Relaxed structures from a DFT study of Ru(EtCp)2 adsorbed on hydroxylated wurtzite ZnO(0001), with 5.6 bridging OH per nm²

They can include metastable forms and reference structures, such as a clean host or a free molecule. Learned potentials proposed many of the starting structures, and made any amorphous part.

A slab (C14H30O54RuZn48), relaxed in r2SCAN+rVV10 with the first 54 atoms held:
147
Lattice="11.174 0 0 -5.587 9.677 0 0 0 36" pbc="T T F"
H 0.863 1.576 5
H 6.45 1.576 5
H 0.863 4.802 5
H 6.45 4.801 5
H 0.863 8.027 5
H 6.45 8.027 5
O 0.86 1.577 5.964
O 6.447 1.577 5.964
O 3.672 3.197 5.997
O 9.259 3.197 5.997
O 0.86 4.803 5.964
O 6.447 4.803 5.964
O -1.915 6.423 5.997
O 3.672 6.423 5.997
O 0.86 8.028 5.964
O 6.447 8.029 5.964
O -1.915 9.648 5.997
O 3.672 9.649 5.997
Zn 4.475 1.585 6.592
Zn 10.062 1.585 6.592
Zn 1.898 3.19 6.626
Zn 7.486 3.19 6.626
Zn -1.112 4.81 6.592
Zn 4.475 4.81 6.592
Zn -3.688 6.416 6.626
Zn 1.899 6.416 6.626
Zn -1.112 8.036 6.592
Zn 4.475 8.036 6.592
Zn -3.688 9.642 6.626
Zn 1.898 9.642 6.626
O 4.606 1.587 8.586
O 10.193 1.587 8.586
O 1.752 3.179 8.559
O 7.339 3.179 8.559
O -0.981 4.812 8.586
O 4.606 4.812 8.586
O 1.752 6.405 8.559
O 7.339 6.405 8.559
O -0.981 8.038 8.586
O 4.606 8.038 8.586
O -3.836 9.63 8.559
O 1.752 9.63 8.559
Zn 3.638 3.2 9.166
Zn 9.225 3.2 9.166
Zn -1.949 6.425 9.166
Zn 3.638 6.425 9.166
Zn -1.949 9.651 9.166
Zn 3.638 9.651 9.166
Zn 0.864 1.565 9.272
Zn 6.451 1.565 9.272
Zn 0.864 4.791 9.272
Zn 6.451 4.79 9.272
Zn 0.864 8.016 9.272
Zn 6.451 8.016 9.272
O 3.582 3.191 11.128
O 9.168 3.198 11.128
O -2.009 6.421 11.127
O 3.575 6.408 11.122
O -1.998 9.645 11.125
O 3.583 9.651 11.127
O 0.891 1.576 11.229
O 6.476 1.577 11.231
O 0.886 4.798 11.232
O 6.475 4.8 11.231
O 0.888 8.022 11.229
O 6.478 8.024 11.229
Zn 4.554 8.024 11.646
Zn 4.559 1.581 11.681
Zn 10.148 1.589 11.671
Zn -1.031 4.811 11.679
Zn 4.559 4.803 11.679
Zn -1.029 8.03 11.679
Zn -3.8 9.639 11.949
Zn 1.783 3.188 11.962
Zn 7.368 3.189 11.963
Zn 1.778 6.411 11.964
Zn 7.367 6.41 11.965
Zn 1.776 9.636 11.953
O 4.545 1.581 13.609
O 10.137 1.603 13.601
O -1.058 4.822 13.605
O 4.54 4.796 13.605
O -1.052 8.03 13.603
O 4.516 8.01 13.565
O 1.802 3.186 13.975
O 7.388 3.188 13.973
O 1.793 6.409 13.974
O 7.373 6.412 13.981
O -3.776 9.642 13.951
O 1.803 9.637 13.96
Zn 3.729 9.647 14.243
Zn 3.72 3.188 14.318
Zn 9.304 3.207 14.313
Zn -1.88 6.428 14.322
Zn 3.71 6.404 14.307
Zn -1.864 9.644 14.31
Zn 6.243 8.028 14.534
Zn 0.693 1.573 14.558
Zn 6.275 1.571 14.562
Zn 0.671 4.805 14.573
Zn 6.256 4.799 14.589
Zn 0.672 8.027 14.585
O 5.291 9.613 15.636
O -0.315 3.22 15.706
O 5.282 3.199 15.71
O -0.319 6.43 15.712
O 5.232 6.428 15.708
O -0.305 9.638 15.699
H 3.064 8.241 16.314
H 9.023 1.304 16.622
H 5.053 6.565 16.645
H 5.085 9.416 16.56
H 5.145 3.228 16.661
H -0.461 3.321 16.65
H -0.423 6.485 16.666
H -0.426 9.611 16.653
H 2.348 0.499 16.826
H 7.295 1.444 16.892
H 2.535 2.21 17.207
C 8.255 1.289 17.405
H -4.439 8.081 17.357
C 2.814 8.36 17.36
C 2.33 1.227 17.642
H 0.214 1.487 17.598
H 8.529 3.389 17.829
C 2.64 9.611 18.039
H 2.642 6.24 18.052
H 3.14 0.979 18.333
C 0.97 1.216 18.339
C 2.595 7.294 18.282
C 8.489 2.442 18.372
C 6.393 8.273 18.364
H 9.428 2.311 18.916
Ru 4.292 8.486 18.975
C -4.947 9.565 18.962
H 0.94 1.983 19.119
H 7.685 2.519 19.107
H 6.121 6.206 19.18
C 6.071 7.274 19.332
C 2.317 9.297 19.4
C 2.286 7.875 19.549
H 7.712 0.337 20.184
C -5.382 9.345 20.308
H 2.072 7.336 20.46
C 5.698 7.938 20.539
H -0.002 0.445 21.029
H 5.404 7.463 21.462

A slab (C14H30O54RuZn48), relaxed in r2SCAN+rVV10 with the first 54 atoms held:
147
Lattice="11.174 0 0 -5.587 9.677 0 0 0 36" pbc="T T F"
H 0.863 1.576 5
H 6.45 1.576 5
H 0.863 4.802 5
H 6.45 4.801 5
H 0.863 8.027 5
H 6.45 8.027 5
O 0.86 1.577 5.964
O 6.447 1.577 5.964
O 3.672 3.197 5.997
O 9.259 3.197 5.997
O 0.86 4.803 5.964
O 6.447 4.803 5.964
O -1.915 6.423 5.997
O 3.672 6.423 5.997
O 0.86 8.028 5.964
O 6.447 8.029 5.964
O -1.915 9.648 5.997
O 3.672 9.649 5.997
Zn 4.475 1.585 6.592
Zn 10.062 1.585 6.592
Zn 1.898 3.19 6.626
Zn 7.486 3.19 6.626
Zn -1.112 4.81 6.592
Zn 4.475 4.81 6.592
Zn -3.688 6.416 6.626
Zn 1.899 6.416 6.626
Zn -1.112 8.036 6.592
Zn 4.475 8.036 6.592
Zn -3.688 9.642 6.626
Zn 1.898 9.642 6.626
O 4.606 1.587 8.586
O 10.193 1.587 8.586
O 1.752 3.179 8.559
O 7.339 3.179 8.559
O -0.981 4.812 8.586
O 4.606 4.812 8.586
O 1.752 6.405 8.559
O 7.339 6.405 8.559
O -0.981 8.038 8.586
O 4.606 8.038 8.586
O -3.836 9.63 8.559
O 1.752 9.63 8.559
Zn 3.638 3.2 9.166
Zn 9.225 3.2 9.166
Zn -1.949 6.425 9.166
Zn 3.638 6.425 9.166
Zn -1.949 9.651 9.166
Zn 3.638 9.651 9.166
Zn 0.864 1.565 9.272
Zn 6.451 1.565 9.272
Zn 0.864 4.791 9.272
Zn 6.451 4.79 9.272
Zn 0.864 8.016 9.272
Zn 6.451 8.016 9.272
O 3.583 3.194 11.13
O 9.17 3.189 11.126
O -2.009 6.411 11.128
O 3.59 6.418 11.124
O 3.584 9.645 11.122
O -2.011 9.652 11.125
O 0.891 1.575 11.233
O 6.471 1.576 11.229
O 0.889 4.798 11.23
O 6.476 4.798 11.233
O 0.883 8.027 11.23
O 6.483 8.026 11.232
Zn 4.556 1.581 11.686
Zn 10.147 1.579 11.678
Zn -1.029 4.801 11.676
Zn 4.56 4.804 11.682
Zn -1.04 8.034 11.657
Zn 4.563 8.034 11.669
Zn 1.788 6.413 11.943
Zn 1.784 9.643 11.946
Zn 1.783 3.187 11.963
Zn 7.371 3.184 11.96
Zn 7.364 6.411 11.966
Zn -3.807 9.64 11.969
O 4.534 1.579 13.614
O 10.125 1.571 13.602
O -1.047 4.79 13.604
O 4.539 4.808 13.61
O -1.091 8.035 13.58
O 4.542 8.038 13.59
O 1.812 6.422 13.945
O 1.801 9.64 13.95
O 1.801 3.198 13.978
O 7.392 3.177 13.966
O 7.376 6.404 13.984
O -3.796 9.645 13.983
Zn 3.72 3.196 14.318
Zn 9.305 3.18 14.316
Zn -1.877 6.405 14.293
Zn 3.722 6.43 14.302
Zn -1.878 9.648 14.322
Zn 3.713 9.639 14.31
Zn 0.658 8.033 14.498
Zn 0.671 1.579 14.581
Zn 6.266 1.567 14.579
Zn 0.689 4.811 14.554
Zn 6.267 4.787 14.571
Zn 6.253 8.032 14.584
O -0.299 6.407 15.636
O -0.318 3.164 15.711
O 5.298 3.196 15.695
O 5.248 6.452 15.709
O -0.297 9.629 15.687
O 5.256 9.636 15.711
H 5.163 3.233 16.646
H -0.332 6.628 16.576
H -0.341 9.489 16.641
H -0.46 3.095 16.659
H 5.088 6.521 16.654
H 1.734 7.511 16.727
H 5.12 9.598 16.662
H 3.264 5.017 16.898
H -2.107 7.859 16.861
H 7.203 5.579 17.105
H -1.54 5.078 17.349
H 2.816 3.408 17.46
H 7.48 3.881 17.502
H 0.834 4.877 17.45
C 2.91 4.453 17.766
C 1.705 7.559 17.807
C 7.567 4.902 17.884
C -2.014 7.823 17.938
H 7.448 0.076 18.22
C -2.156 5.229 18.241
C 1.564 4.989 18.257
H 3.672 0.314 18.49
H 3.677 4.521 18.542
C 1.781 8.744 18.599
H 6.908 5.006 18.749
C 1.618 6.424 18.677
C -1.992 6.631 18.735
C -1.909 8.956 18.8
H -1.787 4.537 19.006
Ru -0.111 7.721 19.035
H 1.203 4.387 19.097
C 1.655 6.928 20.019
C 1.752 8.353 19.972
C -1.881 7.05 20.101
C -1.827 8.477 20.143
H 1.794 9.015 20.823
H 1.612 6.323 20.913
H -1.843 6.388 20.954
H -1.744 9.084 21.03

A slab (C14H30O54RuZn48), relaxed in r2SCAN+rVV10 with the first 54 atoms held:
147
Lattice="11.174 0 0 -5.587 9.677 0 0 0 36" pbc="T T F"
H 0.863 1.576 5
H 6.45 1.576 5
H 0.863 4.802 5
H 6.45 4.801 5
H 0.863 8.027 5
H 6.45 8.027 5
O 0.86 1.577 5.964
O 6.447 1.577 5.964
O 3.672 3.197 5.997
O 9.259 3.197 5.997
O 0.86 4.803 5.964
O 6.447 4.803 5.964
O -1.915 6.423 5.997
O 3.672 6.423 5.997
O 0.86 8.028 5.964
O 6.447 8.029 5.964
O -1.915 9.648 5.997
O 3.672 9.649 5.997
Zn 4.475 1.585 6.592
Zn 10.062 1.585 6.592
Zn 1.898 3.19 6.626
Zn 7.486 3.19 6.626
Zn -1.112 4.81 6.592
Zn 4.475 4.81 6.592
Zn -3.688 6.416 6.626
Zn 1.899 6.416 6.626
Zn -1.112 8.036 6.592
Zn 4.475 8.036 6.592
Zn -3.688 9.642 6.626
Zn 1.898 9.642 6.626
O 4.606 1.587 8.586
O 10.193 1.587 8.586
O 1.752 3.179 8.559
O 7.339 3.179 8.559
O -0.981 4.812 8.586
O 4.606 4.812 8.586
O 1.752 6.405 8.559
O 7.339 6.405 8.559
O -0.981 8.038 8.586
O 4.606 8.038 8.586
O -3.836 9.63 8.559
O 1.752 9.63 8.559
Zn 3.638 3.2 9.166
Zn 9.225 3.2 9.166
Zn -1.949 6.425 9.166
Zn 3.638 6.425 9.166
Zn -1.949 9.651 9.166
Zn 3.638 9.651 9.166
Zn 0.864 1.565 9.272
Zn 6.451 1.565 9.272
Zn 0.864 4.791 9.272
Zn 6.451 4.79 9.272
Zn 0.864 8.016 9.272
Zn 6.451 8.016 9.272
O 3.587 3.192 11.128
O 9.169 3.197 11.126
O -2.008 6.425 11.124
O 3.579 6.418 11.129
O -2.011 9.646 11.129
O 3.578 9.64 11.124
O 0.89 1.572 11.231
O 6.47 1.573 11.228
O 0.893 4.801 11.228
O 6.471 4.804 11.23
O 0.885 8.024 11.232
O 6.474 8.028 11.232
Zn 4.555 1.578 11.686
Zn 10.143 1.576 11.658
Zn -1.025 4.816 11.66
Zn 4.554 4.807 11.681
Zn -1.032 8.036 11.678
Zn 4.557 8.03 11.676
Zn 7.362 3.186 11.948
Zn 1.784 3.187 11.956
Zn 1.779 6.414 11.964
Zn 7.368 6.415 11.958
Zn -3.809 9.637 11.968
Zn 1.778 9.639 11.957
O 4.535 1.57 13.614
O 10.11 1.575 13.581
O -1.041 4.832 13.584
O 4.534 4.806 13.611
O -1.058 8.04 13.604
O 4.536 8.03 13.601
O 1.807 3.186 13.959
O 7.388 3.19 13.953
O 1.795 6.419 13.978
O 7.385 6.413 13.968
O -3.801 9.634 13.987
O 1.794 9.645 13.961
Zn 9.314 3.21 14.241
Zn 3.717 3.188 14.316
Zn -1.873 6.428 14.311
Zn 3.715 6.42 14.313
Zn -1.879 9.643 14.323
Zn 3.706 9.638 14.303
Zn 6.272 4.798 14.548
Zn 0.659 1.579 14.554
Zn 6.269 1.578 14.581
Zn 0.679 4.805 14.573
Zn 0.671 8.036 14.572
Zn 6.254 8.023 14.58
O -0.295 3.219 15.652
O 5.28 3.184 15.694
O -0.327 6.425 15.709
O 5.28 6.437 15.704
O -0.297 9.629 15.708
O 5.22 9.664 15.706
H 8.891 1.788 16.341
H -2.361 4.493 16.456
H 10.652 0.125 16.647
H -0.475 3.136 16.598
H 5.167 3.147 16.648
H -0.484 6.433 16.657
H 5.144 6.485 16.655
H -0.364 9.589 16.665
H 1.589 2.271 16.856
H 7.109 4.63 16.866
H 3.855 1.423 17.319
C 8.52 1.911 17.349
C 8.111 4.494 17.297
H 1.489 0.618 17.444
H -2.815 6.611 17.642
C 1.742 1.641 17.738
C 8.152 3.154 17.961
H 2.925 9.484 18.113
C 3.213 1.709 18.155
C -2.752 5.676 18.205
C 8.332 0.857 18.291
H 0.676 4.301 18.431
H 3.482 2.725 18.459
H -1.748 5.584 18.626
C 0.847 2.111 18.84
H 3.418 1.046 18.998
H 7.719 5.745 19.038
Ru 9.81 2.269 19.095
C 0.473 3.47 19.094
C 7.727 2.847 19.295
C 7.84 1.437 19.498
C 0.419 1.341 19.968
H 7.385 3.56 20.03
H 0.562 0.277 20.086
H 7.596 0.906 20.406
C -0.159 3.539 20.373
H -0.544 4.429 20.848
C -0.19 2.218 20.916
H -0.606 1.933 21.871
